Calculated properties

DFT (r2SCAN) gives an H atom (neighbours Ga at 1.77 Å (which has 4 O), Ga at 1.79 Å (4 O); nearest O at 2.60 and 2.70 Å) at an O vacancy holding one H (charge +1; as H on metal; the missing O was bonded to 1 In and 2 Ga; nearest metals Ga at 1.8 Å, Ga at 2.0 Å, In at 2.6 Å, In at 3.3 Å and In at 3.3 Å) in amorphous indium-gallium oxide (2:1 In:Ga) (remark: such values missed their lab check, which had only other elements; a learned potential made the glass) a ²H NMR quadrupolar coupling parameter C_Q of 0.068 MHz and a quadrupole asymmetry parameter η of 0.09.